Within r²SCAN on r²SCAN+rVV10 geometries, a C atom (in C8H21N2Sn; bonded to 3 H and C; one of 3 alike) of the adsorbed product of the step O-H* + Sn(tBu)(NMe2)3 → O-Sn(tBu)(NMe2)2* + HNMe2 on hydroxylated (0001) surface of wurtzite ZnO with 5.6 bridging OH groups per nm² (coverage 0.92 per nm²) (remark: the slab has an unscreened polarization field; the product may have lower forms) is found to have an initial-state Bader charge of C (no core hole) of -0.01 e, a QTAIM charge of C in the presence of the core hole, including the hole's charge of -1.12 e and an extra electrons in the adsorbate's Bader volumes with the core hole relative to the ground state (overestimate of charge transfer) of 0.19. a bilayer of ZrSSe (Se-Zr-S from the bottom) on SnS2 in AbC AbC stacking (sites lettered from the bottom, anions in capitals, strained to a common lattice) was studied in optB86b-vdW (remark: not checked against measurements), where its E_VBM − E_vac (top side) equals -5.932 eV and its conduction band minimum relative to the top vacuum level equals -5.449 eV. inward hopping of H atoms at the stepped (211) facet of Ir (the most weakly bound atom of an adsorbed layer of 15.1 H atoms/nm² (11 per cell), with the others left on the surface, from its most stable site on the surface to that up to 2.15 Å deep) was studied in rev-vdW-DF2 (remark: not checked against measurements; a lower route may have been missed), where its E_a (overall, without ZPE) equals 1.35 eV, its ΔE_ZPE (transition state minus initial state) equals 0.01 eV and its prefactor of the rate constant at 300 °C equals 8.6e+12 s⁻¹. Within r²SCAN, a Ga atom (bonded to 4 O; 3.03 Å from the defect) at interstitial H (charge -1; as a hydroxyl; nearest metals Ga at 2.5 Å, In at 2.7 Å, Ga at 2.8 Å, Ga at 3.0 Å and In at 3.1 Å) in In-Ga-O in the amorphous phase (In:Ga at. ratio 1:2) (remark: such values missed their lab check; a learned potential made the glass; metals trap two of the electrons, and in HSE06 such forms are almost never as stable as charge +1) is found to have a C_Q(⁷¹Ga) of 13.6 MHz and a quadrupole asymmetry parameter η of 0.81. Within rev-vdW-DF2//r²SCAN+rVV10, the etch step *TaO + *F → TaOF(g) (the Ta is an adatom, and takes F from the terrace) on Ta(110) with 3.3 F per nm² on its terrace (1.23 nm² cell) (remark: not checked against measurements) is found to have a ΔE_rxn (to separated products) of 4.94 eV, a surface reaction energy before product desorption of -0.33 eV, a desorption energy (E_des) of the gas-phase product of 5.27 eV, a ΔE_reaction (product adsorbed, most stable form found) of -0.65 eV and an E_des of the product from its lowest-energy adsorbed state found of 5.59 eV. Within r²SCAN+rVV10//rev-vdW-DF2, I/Ru(0001) (EtCp precoverage 1.9 nm⁻²) (1.59 nm² cell) (remark: the same calculation in rev-vdW-DF2 missed its lab check on clean surfaces) is found to have an adsorption energy, with more negative values meaning stronger binding of -3.79 eV. Within harmonic transition-state theory on RPBE//rev-vdW-DF2, the reaction Rh(acac)(cod)* → Rh(CH3C(O)CHC(CH2)O)(cod)* + H* on Rh(211) precovered with 1.1 acac per nm² (1.78 nm² cell, acac: acetylacetonate, cod: 1,5-cyclooctadiene) (remark: may be too fast, as any rise to the separated fragments isn't counted; the reactant is unbound in this method, so this means little) is found to have a log₁₀ of the forward rate constant k_f (s⁻¹) at 200 °C of 8.3, a log₁₀ of the forward rate constant k_f (s⁻¹) at 300 °C of 9.1 and a log₁₀ of the forward rate constant k_f (s⁻¹) at 400 °C of 9.6. Niobium replacing yttrium in rhombohedral yttrium oxide fluoride (R3̄m) was studied in DD-RSH-CAM (remark: less sure for a partly filled d or f shell; the host's gap may be too wide), where its (2+/+) charge transition level above the VBM equals 4.88 eV, its (2+/+) charge transition level below the CBM equals 3.64 eV, its (+/0) charge transition level above the VBM equals 5.37 eV and its donor ionization energy (+/0) equals 3.16 eV. the gas-phase reaction Ta(SiH3)F4 → Ta(SiH3)F3 + F was studied in a collision-limit estimate on ωB97M(2)//PBE0-D3(BJ) (remark: not checked against measurements), where its upper bound on log10(k∞/s⁻¹) at 200 °C equals -46.2, its upper bound on log10(k∞/s⁻¹) at 300 °C equals -35.1 and its upper bound on log10(k∞/s⁻¹) at 400 °C equals -27.2. Within GGA-PBEsol, wurtzite AlN co-doped with Mg (37.5% of cation sites) and W (12.5% of cation sites) (stress-free, one quasi-random Al24Mg18W6N48 cell, lowest unconstrained path found for polarization reversal in 48 formula units) (remark: not checked against measurements; a structure has almost no gap, so the k-mesh may be too coarse) is found to have a polarization switching barrier of 28.6 meV per formula unit. Within RPBE at r²SCAN's lattice, Cd on In's site next to N on P's site in zinc-blende InP (F-43m) (charge -1, C3v symmetry) is found to have a N–In separation averaged over 3 neighbours of the defect's nitrogen atom (64-site supercell, single-k-point sampling) of 2.218 angstrom. Be at the Σ5 symmetric tilt grain boundary with [001] tilt axis and (310) GB plane in bcc Mo (substituting on the most compressed Mo site, one solute atom per 0.78 nm²) was studied in r²SCAN (remark: this method missed its lab check), where its solute binding energy relative to a substitutional site in bulk Mo, negative if bound equals 0.06 eV. The band of the O-H stretch of hydrogen-bonded OH bonded to Mo and Si (one mode per cell) at the reacting site before the step O-H* + O-MoOCl3* → (O)2MoOCl2* + HCl (earlier: MoOCl4 binds at O-H and loses Cl as HCl) on amorphous SiO2 with 4.1 OH per nm² (1.5 nm² cell) was studied in GGA-PBEsol (remark: not checked against measurements; one small patch, and a learned potential made the glass; rough, from few k-points), where its I_IR per cell (in-plane, x + y) equals 1000 km/mol. Within DD-PBE0 on HSE06 geometries, Mo on C's site in C (Fd-3m) (charge 0, spin 1, about Td symmetry, nucleus: C with 4 C at 1.52 to 1.54 Å, 5.07 Å from the atom with the most spin, mean of 12 alike) is found to have an isotropic ¹³C hyperfine coupling constant of 0.86 MHz, a dipolar part of the ¹³C hyperfine interaction, (A∥ − A_iso)/2 of 0.14 MHz and a Voronoi atomic spin population ρ of 0.001 electrons. Within LAK on r²SCAN geometries, an O atom (bonded to 1 In and 3 Zn; 3.97 Å from the defect) at interstitial H (charge +1; as a hydroxyl; nearest metals Zn at 2.4 Å, Ga at 2.6 Å, Zn at 2.6 Å, Zn at 2.7 Å and In at 2.8 Å) in amorphous mixed oxide of indium, gallium and zinc in the atomic proportions 5:1:6 (remark: such values missed their lab check; a learned potential made the glass) is found to have a ¹⁷O NMR quadrupolar coupling parameter C_Q of -2.11 MHz. An As atom (bonded to 3 H, and to Hf of the surface) of intact adsorbed AsH3 on monoclinic HfO₂(1̄11) fluorinated to 18.3 F atoms/nm² (coverage 0.76 per nm²) was studied in r²SCAN+rVV10 (remark: the surface is metastable, as it has a lower form; a bond of the surface opens), where its d_As-H equals 1.50 angstrom, its As(adsorbate)-Hf(surface) bond distance equals 3.07 angstrom and its height z (z = 0 at the top heavy atom of the adsorbate-free surface) equals 0.8 angstrom. A surface Ti atom (bonded to 5 O, and to C of the adsorbate; 0.7 Å below the adsorbate-free surface's top heavy atom) beside intact adsorbed pyrrole on clean anatase-TiO₂(101) slab (coverage 0.86 per nm²) was studied in PBEsol ΔSCF on r²SCAN+rVV10 geometries (remark: less sure, as electrons probably drifted into a level that the hole pulls down; less sure for a transition metal in a compound), where its Ti 2p3/2 relative binding energy (substrate line set to zero) equals -0.09 eV. the aqueous-phase attack of the HF₂⁻ ion that cleaves the Si–N bond of SiF₃-NHSiH₃ (a cluster representing silicon nitride) (6 further explicit waters, etchant at 1 mol/L, associative path) was studied in PBE0-D3(BJ)/SMD//B3LYP-D4 (remark: this method missed its lab check; in ωB97M-V/SMD it lies below a neighboring minimum, so is no barrier from that side; the vibrations don't confirm a saddle), where its Gibbs energy of activation Δ‡G for TS1 measured from the isolated reactants (formation of the Si-O bond, 25 °C) equals 32.7 kJ mol⁻¹. A chromium interstitial in Aurivillius-phase strontium bismuth tantalum oxide (Cmc2₁) was studied in HSE (remark: a lower state may be missing; a further charge may be stable; this method missed its lab check), where its highest stable defect charge state equals 6 e and its lowest stable charge state q equals 0.00 e. Within HSE06 on r²SCAN+rVV10 geometries, a single layer of NbOI₂-type TiOI₂ (relaxed from a polar start) (remark: not checked against measurements) is found to have a VBM at Γ relative to the vacuum level above of -5.866 eV and an E_CBM at Γ w.r.t. the vacuum above the top surface of -4.655 eV. A Ga atom (bonded to 4 O at 1.82 to 1.87 Å) in amorphous mixed oxide of indium, gallium and zinc in the atomic proportions 2:3:1 (defect-free, quenched sample 3) was studied in LAK on r²SCAN geometries (remark: such values missed their lab check; a learned potential made the glass), where its C_Q(⁷¹Ga) equals -7.2 MHz. Within GGA-PBEsol, O atoms dispersed at random in the lattice interstices of orthorhombic ZrSi₂ (zirconium disilicide) (Cmcm) (5.9 per 100 lattice sites) is found to have an RMS atomic displacement from lattice sites of 0.15 angstrom, a peak principal strain w.r.t. the perfect crystal of equal volume, any cell, error up to 2 percentage points of 1.5 %, an average CN (interstitial–Si) of 2.2 and an average CN (interstitial–Zr) of 2. Within HSE, fluorine replacing oxygen neighboring silicon replacing lanthanum in hexagonal lanthanum sesquioxide (P3̄m1) (charge +1, spin 1/2, on the O site with 6 La at a mean 2.73 Å, about C1 symmetry, nucleus: La with 7 O at 2.32 to 2.88 Å, 3.76 Å from the atom with the most spin) (remark: hardly checked against measurements for such a metal; this charge is never the stable one; the cell is far too small for this state; the orbital term is left out, and may be large; the isotropic part lacks core polarization) is found to have a smallest-magnitude principal value of the ¹³⁹La hyperfine tensor of 55.4 MHz, an intermediate-magnitude principal value of the ¹³⁹La hyperfine tensor of 61.3 MHz and a largest-magnitude principal value of the ¹³⁹La hyperfine tensor of 72.3 MHz. The reaction Al* + 3 F* + 2 PMe3(g) → Al vacancy + AlF3(PMe3)2(g) at a top Al atom (originally bonded to 6 F) on α-AlF₃(011̄2), six-coordinated site (1.92 nm² cell) was studied in ωB97M-V//r²SCAN+rVV10 (remark: not checked against measurements), where its energy change of the overall reaction per etched atom equals 3.41 eV. a single S atom inserted into amorphous WN (in one cell, at the highest saddle of the easiest endless path, with nearby atoms N 2.17, W 2.25, W 2.26, W 2.58, W 2.64, W 2.84 Å away, without zero-point energy) was studied in r²SCAN (remark: not checked against measurements; an unconverged hop may be higher; for H in metallic glasses such barriers are mostly above the measured ones; a learned potential made the glass), where its permeation activation energy E_P per atom relative to S₂ gas in its triplet state equals 3.53 eV. an interstitial O₂ molecule in a-GaZnO with Ga:Zn = 1:1 was studied in HSE06 (relaxed in HSE06) (remark: a learned potential made the glass; not checked against measurements, and a related check on crystals missed), where its standard deviation over sites beside voids of the effective correlation energy U equals 0.48 eV. Within LC-ωPBE-D3(BJ)/SMD//B3LYP-D4, the oxidative attack of H₂O₂ on the Ge–Sn bond of the GeH₂(OH)–SnH₃ cluster model of GeSn in water (3 further explicit waters, etchant at 1 mol/L, multistep oxidation) (remark: this method missed its lab check) is found to have a G_rel of the reactant complex (RC) at 25 °C, with the infinitely separated reactants set to zero of 24.2 kJ mol⁻¹, a ΔG_TS1 vs. isolated reactants (Ge–O bond making plus 2 H transfers, T = 25 °C) of 93.9 kJ mol⁻¹, a Gibbs free energy of the intermediate (adduct) relative to the separated reactants at 25 °C of 92.0 kJ mol⁻¹, a ΔG‡ of TS2 measured from the separated reactants at 25 °C (Sn–O formation with Ge–Sn and O–O scission) of 146.0 kJ mol⁻¹ and a ΔG of the product complex vs. separated reactants (25 °C) of -343.3 kJ mol⁻¹. Fluorine replacing sulfur neighboring oxygen replacing sulfur in 2H-moly disulfide (P6₃/mmc) (2H polytype, at the measured lattice, charge 0, Cs symmetry, local vibrational mode: the 4th highest of 4, in a phonon gap) was studied in r²SCAN (remark: its lab check passed, but had no case like this), where its mode frequency (harmonic) equals 261 cm⁻¹. gaseous SOF2 (name: thionyl fluoride) was studied in binary-encounter-Bethe (BEB) theory on G0W0 levels//ωB97X-D3(BJ) (remark: this method missed its lab check), where its maximum of the total ionization cross section σ_ion(E) for electron collisions equals 6.36 Å². A loss peak (mostly the antisymmetric C-H stretch of CH3 bonded to C) in the infrared difference spectrum (after less before, reacting groups only, field normal to the surface, 20 cm-1 line width) of the step O-SiH2(NEt2)* + H2O → O-SiH2(OH)* + HNEt2 (earlier: SiH2(NEt2)2 binds at O-H and loses NEt2 as HNEt2) on amorphous InGaZnO₄ with a surface OH density of 6.9 nm⁻² (1.2 nm² cell) was studied in r²SCAN+rVV10 (remark: not checked against measurements; one small patch, and a learned potential made the glass; the product may have lower forms), where its IR intensity loss per cell (equivalent single line of the same peak height) equals 36 km/mol. Within r²SCAN+rVV10, a Ga atom (in C2H6Ga; bonded to 2 C, and to 2 N of the surface) of the adsorbed product of the step N-H* + GaMe3 → N-GaMe2* + CH4 on TiN(111), with a full layer of NH in the places of the next N (coverage 1.08 per nm²) (remark: an idealized termination; the product may have lower forms) is found to have a d_Ga-C of 2.00 angstrom, a shortest Ga(adsorbate)–N(surface) bond length of 1.95 angstrom, a distance from Ga to the farthest surface N atom bonded to it of 2.19 angstrom and a height z (z = 0 at the top heavy atom of the adsorbate-free surface) of 1.6 angstrom. A Hf atom (in HfI2; bonded to 2 I, and to 3 Si and 3 Ni of the surface) of reacted HfI4 (split into HfI2 (on Ni and Si), I (on Ni) and I (on Si)) on clean NiSi(010) surface (indexed in Pnma with b as the shortest axis) (coverage 0.89 per nm²) was studied in r²SCAN ΔSCF on r²SCAN+rVV10 geometries (remark: its lab check passed, but had no case like this; the thin slab distorts; the surface is metastable, as it has a lower form; its calibration, in a metal, may not carry over; other products may be lower; less sure for a transition metal in a compound), where its Hf 4f7/2 BE (vs. E_F, one-point calibration to experiment) equals 14.93 eV.